Calculated properties

DFT-r2SCAN gives a Zn atom (bonded to 5 O; 3.54 Å from the defect) at an O vacancy holding one H (charge +1; as H on metal; the missing O was bonded to 2 In, 1 Ga and 1 Zn; nearest metals In at 2.0 Å, In at 2.1 Å, Ga at 2.7 Å, Zn at 2.9 Å and Zn at 3.0 Å) in amorphous In-Ga-Zn oxide (In:Ga:Zn = 3:2:1) (remark: not checked against measurements; a learned potential made the glass; without the cell's charged background, about 0.2 eV higher per unit of positive charge; with the core hole its sign may differ) a Zn 1s binding energy shift in the initial-state approximation, relative to the Zn mean in the pristine film of -0.19 eV and a defect-induced initial-state shift in the Zn 1s binding energy of the same atom of -0.15 eV.

LAK on r²SCAN geometries predicts that a Zn atom (bonded to 4 O; 3.28 Å from the defect) at an O vacancy holding one H (charge +1; as H on metal; the missing O was bonded to 1 Ga and 2 Zn; nearest metals Ga at 1.8 Å, Zn at 2.1 Å, Zn at 2.8 Å, Zn at 3.2 Å and Zn at 3.3 Å) in amorphous In-Ga-Zn oxide (In:Ga:Zn = 1:1:4) (remark: such values missed their lab check; a learned potential made the glass) has an electric quadrupole interaction constant C_Q(⁶⁷Zn) of -16.4 MHz.

rev-vdW-DF2 predicts that the band of the antisymmetric deformation of CH3 bonded to C (one mode per cell) at the reacting site before the step Et* + H* → C2H6 (earlier: C2H6 dissociates at a bond to H) on bare Mo(110) (1.1 nm² cell) (remark: not checked against measurements) has an integrated IR absorption intensity per cell, polarised along the surface normal of 0.0 km/mol.

DFT-r2SCAN predicts that a vacant phosphorus site next to nitrogen replacing phosphorus in InP (defect charge of +1) has a net atomic charge from Bader analysis for one P atom 6.2 Å from the center of the defect of -0.82 e.

DFT-r2SCAN predicts that Zr on Hf's site next to interstitial N in monoclinic HfO2 [P21/c] (charge +1, atom: O with 1 N at 1.46 Å, 2 Hf at 2.13 to 2.36 Å and 1 Zr at 2.23 Å, 1.5 Å from the defect) has a ground-state partial charge on oxygen from Bader analysis of -0.93 e and a change in O Bader charge relative to the perfect crystal of 0.36 e.

r²SCAN+rVV10//rev-vdW-DF2 predicts that NH$_{3}$(ads) on (Al,Co)-terminated CoAl(110) with AlCl(ads) already present at 6.6 nm⁻² (supercell area of 0.91 nm²) (remark: the same calculation in rev-vdW-DF2 missed its lab check on clean surfaces; the slab's lower magnetic state isn't used) has an adsorption energy E$_{ads}$ (negative = bound) of -0.99 eV and a shift in adsorption energy vs. the clean surface (positive if weaker) of 0.14 eV.

LAK on r²SCAN geometries predicts that an O atom (bonded to 2 In and 1 Ga; 3.80 Å from the defect) at an O vacancy (charge +2; the missing O was bonded to 1 Ga and 2 Zn; nearest metals Zn at 2.2 Å, Ga at 2.7 Å, Zn at 2.8 Å, Zn at 3.0 Å and Ga at 3.5 Å) in a-InGaZnO$_{4}$ model prepared by cooling at 3 K/ps (remark: such values missed their lab check; a learned potential made the glass; includes a lasting rearrangement of the glass) has a ¹⁷O quadrupole coupling constant (C_Q) of 4.88 MHz.

DFT-r2SCAN predicts that a free-standing 1.25 nm thick (110) film of PtAl2 [Fm-3m] (6 atomic layers, 300 K, current along [1-10]) (remark: not checked against measurements) has a ballistic conductance per unit width at E − E$_{F}$ = -0.2 eV of 9.96 G₀/nm, a ballistic conductance per unit width at E − E$_{F}$ = -0.1 eV of 10.1 G₀/nm, a ballistic conductance per unit width at E − E$_{F}$ = +0.1 eV of 10.5 G₀/nm and a ballistic conductance per unit width at E − E$_{F}$ = +0.2 eV of 10.6 G₀/nm.

DD-PBE0 on HSE06 geometries predicts that titanium replacing hafnium next to fluorine replacing oxygen in zircon-type HfSiO$_{4}$ (charge 0, spin 1/2, about Cs symmetry, nucleus: Hf with 8 O at 2.11 to 2.27 Å, 3.57 Å from the atom with the most spin) (remark: hardly checked against measurements for such a metal; the isotropic part lacks core polarization) has an isotropic component of the ¹⁷⁷Hf hyperfine tensor of 8.79 MHz and a dipolar ¹⁷⁷Hf hyperfine coupling constant T (A∥ = a$_{iso}$ + 2T) of 0.44 MHz.

RPBE on r²SCAN geometries predicts that an interstitial iridium atom in TiSi [Pnma, #62] (remark: not checked against measurements) has a solution energy of Ir relative to bulk Ir of 2.86 eV.

DFT-HSE06 gives As on O's site in alpha-Al2O3 [R-3c] (net spin 0 μB at charge +1 and 1 μB at charge 0) (remark: a lower electronic state was found; such values missed their lab check) a Franck–Condon shift d$_{FC}$ in charge state +1, from the geometry of charge state 0 of 1.65 eV and a Franck–Condon shift d$_{FC}$ in charge state 0, from the geometry of charge state +1 of 2.52 eV.

r²SCAN ΔSCF gives a Zn atom (neighbours O at 1.91, 1.99 and 2.05 Å; H at 1.69 Å; nearest metal Ga at 2.89 Å; 1.69 Å from the defect) at an O vacancy holding one H (charge -1; as H on metal; the missing O was bonded to 1 Ga and 3 Zn; nearest metals Ga at 1.6 Å, Zn at 1.7 Å, Zn at 2.1 Å, Zn at 2.2 Å and Zn at 3.0 Å) in amorphous GaZnO_x (Ga/Zn = 1/5) (remark: not checked against measurements; a learned potential made the glass; it may ionize in a larger cell; metals trap two of the electrons, and in HSE06 such forms are almost never as stable as charge +1; without the cell's charged background, about 0.2 eV higher per unit of positive charge) a Zn 2p core-level binding energy shift relative to the Zn average in the defect-free film of 0.25 eV.

r²SCAN on HSE06 geometries predicts that Hg on Si's site in beta-Si3N4 [P63/m] (charge -3, spin 1/2, about Cs symmetry, nucleus: N with 3 Si at 1.74 to 1.76 Å, 3.15 Å from the atom with the most spin) (remark: this charge is never the stable one) has a quadrupolar coupling constant C$_{Q}$ for nitrogen-14 of -2.47 MHz and an atomic spin population (Voronoi partitioning) of 0.050 electrons.

binary-encounter-Bethe (BEB) theory on Hartree-Fock orbitals with an ωB97M-V threshold predicts that gaseous FeCl2(CO)4 (name: tetracarbonyldichloroiron) (remark: not checked against measurements) has an electron collisional ionisation rate coefficient in a Maxwellian plasma with kT_e = 2 eV of 3.5e-16 m³/s, an electron collisional ionisation rate coefficient in a Maxwellian plasma with kT_e = 3 eV of 3e-15 m³/s, an electron collisional ionisation rate coefficient in a Maxwellian plasma with kT_e = 5 eV of 2.1e-14 m³/s and an electron collisional ionisation rate coefficient in a Maxwellian plasma with kT_e = 10 eV of 1.1e-13 m³/s.

r²SCAN+rVV10 gives one HCl molecule on a suspended h-BN monolayer with an H-passivated 13-atom hole (three rings sharing one B), one H on each of its 9 rim atoms (activated complex for permeation) a guest harmonic frequency ω (highest mode, sheet held rigid) of 2796 1/cm, a 2nd highest harmonic vibrational frequency of the guest (sheet fixed) of 394 1/cm and an imaginary wavenumber along the reaction path (frozen sheet) of 131 1/cm.

DFT-r2SCAN gives an N vacancy with added H near the interface of Si3N4 on the polar faces of GaN (5.1 Å into the amorphous Si3N4 from interface 1, the Ga face, (0001), of GaN against Si3N4) (remark: one site in one model; includes a wider rearrangement of the stack; its rebonding leaves an atom further out short of a bond; the passivant doesn't stay bonded at the defect; its depth differs with its charge; not checked against measurements) an energy gained by binding H, relative to interstitial H 1.8 Å into a-Si$_{3}$N$_{4}$, for E$_{F}$ at the GaN valence-band edge of -1.17 eV.

HISS gives missing oxygen atom in amorphous In-Zn oxide with an In-to-Zn atomic ratio of 5:1 (sample #2, 174 atoms) (remark: a learned potential made the glass; not checked against measurements) a migration energy for long-range transport measured from the global-minimum site, charge state +2 of 1.20 eV.

HSE06 on r²SCAN geometries predicts that an O atom (neighbours Ga at 1.90 Å (which has 4 O), Ga at 1.96 Å (4 O), Zn at 1.99 Å (3 O), Zn at 2.19 Å (4 O); 2.9 Å from the defect) at an O vacancy with one H 2.5 Å away (charge 0; as H on metal; the missing O was bonded to 1 Ga and 2 Zn; the metals nearest to the vacant site are Ga at 1.6 Å, Zn at 1.7 Å, Zn at 2.3 Å, Ga at 3.2 Å and Ga at 3.4 Å) in amorphous GaZnO_x (Ga/Zn = 1/1) (remark: not checked against measurements; a learned potential made the glass; this form is never the stable one in HSE06) has a ¹⁷O a$_{iso}$ of -31.7 MHz, a ¹⁷O hyperfine principal value (smallest in magnitude) of -23.3 MHz, an intermediate-magnitude principal value of the ¹⁷O hyperfine tensor of -23.8 MHz and a largest-magnitude ¹⁷O A-tensor principal component of -47.9 MHz.

r²SCAN+rVV10 gives the reaction Ta-N + H2S → Ta-SH + H-N of one molecule with one Ta-N bond in vitreous Ta$_{3}$N$_{5}$ (reaction product for a single bond of length 2.06 Å selected for low TS energy, target Ta bound to 6 N, departing N bound to 3 Ta at 100° and 144° from the bond) (remark: a learned potential made the glass; other bonds change too; the molecule falls apart with no barrier; the search may have missed a lower form) a Ta–N distance for the scissile bond (attacked to departing atom) of 3.20 Å, a separation between the Ta under attack and the incoming molecule's S of 2.66 Å, a d(S_molecule–H_transferred) of 2.35 Å and a distance of the transferred hydrogen atom from the leaving nitrogen atom of 1.03 Å.

r²SCAN on HSE06 geometries gives boron replacing carbon next to aluminum replacing silicon in 4H-SiC (4H polytype, charge -1, spin 1/2, on the hexagonal site of Si and the quasi-cubic site of C, about Cs symmetry, nucleus: Si with 3 C at 1.89 to 1.90 Å and 1 B at 1.91 Å, 1.91 Å from the atom with the most spin) an atomic spin population (Voronoi partitioning) of 0.010 electrons.

PBEsol on HSE06 geometries predicts that hafnium replacing lanthanum next to hafnium replacing lanthanum in A-La$_{2}$O$_{3}$ (charge +1, spin 1/2, about C1 symmetry, nucleus: Hf with 6 O at 2.10 to 2.15 Å, part of the defect, 3.96 Å from the atom with the most spin) (remark: this charge is never the stable one; the isotropic part lacks core polarization) has an isotropic component of the ¹⁷⁷Hf hyperfine tensor of 19.3 MHz and a dipolar ¹⁷⁷Hf hyperfine coupling constant T (A∥ = a$_{iso}$ + 2T) of 0.48 MHz.

PBE0-D3(BJ) on r²SCAN+rVV10 geometries gives the reaction Si-O + CH3OH → Si-OCH3 + H-O of one molecule with one Si-O bond in non-crystalline SiOCN with 11 atom % H (represented by Si$_{40}$O$_{40}$N$_{18}$C$_{10}$H$_{14}$) (at one 1.68 Å bond picked for a low product, with the attacked Si bonded to 2 O, 1 N and 1 C, and the leaving O to 2 Si at an angle of 153° to the bond) (remark: the glass is a bond-switching model) a calculated Γ-point band gap of the cell before the molecule is introduced of 6.46 eV, a calculated HOMO–LUMO gap of the reactant-complex cell at Γ of 6.46 eV, a calculated E$_{g}$(Γ) at the transition state of 6.40 eV and a calculated supercell band gap at Γ in the product state of 6.49 eV.

DD-PBE0 on HSE06 geometries predicts that a nitrogen interstitial next to scandium replacing gallium in GaN (charge +1, spin 1, about Cs symmetry, nucleus: Ga with 4 N at 1.95 to 1.96 Å, 3.62 Å from the atom with the most spin) has a ⁶⁹Ga quadrupole coupling constant of 1.66 MHz and an atomic spin population (Voronoi partitioning) of 0.000 electrons.

RPBE//rev-vdW-DF2 predicts that the reaction CH3C(CH2)2NH2* → CH3C(CH)(CH2)NH2* + H* on Pt(111) (remark: not checked against measurements) has a reaction energy E$_{rxn}$, non-interacting separate adsorbates of 0.79 eV.

DFT-PBEsol predicts that the A-type step on the (111) surface of Ni [Fm$\bar{3}$m, #225] (10-fold coordinated Ni atom (neighbors within 2.94 Å) on the stepped (557) surface with 12.0 Å wide terraces and unreconstructed single-layer steps) has an outward displacement from the bulk position normal to the vicinal surface of 0.06 Å, a mean bond strain with respect to the bulk crystal of 0.2 %, a mean energy of the filled d states (E$_{F}$ set to zero) of -1.86 eV and a local magnetic moment of 0.67 μB.

DFT-PBEsol gives the band of the Si-Ge stretch of GeH3 bonded to Si (mixed with the motion of the slab's own bonds; one mode per cell) at the reacting site after the step GeH4(g) → GeH3* + H* (at the two atoms of one dimer (bare Si and bare Sn)) on adsorbate-free Si(001)-(2x1) (2.4 nm² surface cell) (remark: not checked against measurements; the product may have lower forms; less sure, as it couples to atoms that were held; rough, from few k-points) a sum of the two in-plane components of the infrared intensity per cell of 16 km/mol.

DFT-r2SCAN gives an O atom (bonded to 3 Ga; 3.26 Å from the defect) at interstitial H (charge +1; as a hydroxyl; nearest metals Ga at 2.4 Å, Ga at 2.5 Å, Ga at 2.7 Å, Ga at 3.0 Å and Ga at 3.5 Å) in amorphous-phase Ga$_{2}$O$_{3}$ (remark: such values missed their lab check; a learned potential made the glass; includes a lasting rearrangement of the glass) a ¹⁷O quadrupole coupling constant (C_Q) of 4.62 MHz and a η (EFG) of 0.41.

r²SCAN+rVV10//rev-vdW-DF2 predicts that the bond scission of adsorbed CF$_{3}$C(O)$_{2}$CHC(CF$_{3}$)O that gives CF$_{3}$C(O)$_{2}$CC(CF$_{3}$)O* and H* on iridium (100) (remark: not checked against measurements) has a reaction energy E$_{rxn}$, non-interacting separate adsorbates of -0.34 eV.

RPBE on r²SCAN geometries predicts that Y migration by the vacancy mechanism in MoSi2 [I4/mmm] (on Mo's site, paired with a vacancy of Mo) (remark: the same calculation in r2SCAN missed its lab check; may not be converged with the cell's size; an upper bound) has an activation energy of diffusion at a fixed vacancy concentration of 4.99 eV.

DFT-r2SCAN predicts that an O atom (neighbours Ga at 1.80 Å (which has 4 O), Ga at 1.95 Å (5 O), Ga at 2.12 Å (4 O); 2.65 Å from the defect) at an O vacancy holding one H (charge 0; as H on metal; the missing O was bonded to 1 In and 2 Ga; nearest metals Ga at 1.8 Å, Ga at 2.2 Å, In at 2.2 Å, Ga at 2.9 Å and Ga at 3.3 Å) in amorphous InGaO_x (In/Ga = 1/5) (remark: not checked against measurements; a learned potential made the glass; it may ionize in a larger cell; this form is never the stable one in HSE06) has a ¹⁷O a$_{iso}$ of -33.1 MHz, a ¹⁷O hyperfine principal value (smallest in magnitude) of -25.6 MHz, an intermediate-magnitude principal value of the ¹⁷O hyperfine tensor of -25.7 MHz and a largest-magnitude ¹⁷O A-tensor principal component of -48.0 MHz.

rev-vdW-DF2 on r²SCAN+rVV10 geometries predicts that 1H-WS$_{2}$ monolayer (free-standing) with two nearest-possible S vacancies on opposite faces, plus one C atom (remark: r2SCAN+rVV10 missed the one such barrier measured; bonds of the sheet break open; partly strain, at r2SCAN+rVV10's lattice constant) has an energy of the penetration transition state with respect to the isolated atom of -7.41 eV and an energy relative to an adatom on the pristine sheet, at the transition state for passing through of -5.57 eV.

r²SCAN+rVV10 predicts that a short-circuited Pt(001)/BaTiO$_{3}$(001)/Pt(001) capacitor with a tetragonal P4mm film (17 cation planes thick, ending in TiO2, fcc Pt strained to fit the film, abrupt single-domain model, with Nb in place of all the outermost cations at its top interface, polarized toward the top interface, reached by spontaneous reversal from the opposite polarity, planes counted from the interface that the polarization points away from) (remark: not checked against measurements) has a local cation–anion polar displacement normal to the interface at cation plane 7 of 0.15 Å, a local cation–anion polar displacement normal to the interface at cation plane 8 of 0.14 Å, a local cation–anion polar displacement normal to the interface at cation plane 9 of 0.15 Å, a local cation–anion polar displacement normal to the interface at cation plane 10 of 0.14 Å, a local cation–anion polar displacement normal to the interface at cation plane 11 of 0.15 Å and a local cation–anion polar displacement normal to the interface at cation plane 12 of 0.14 Å.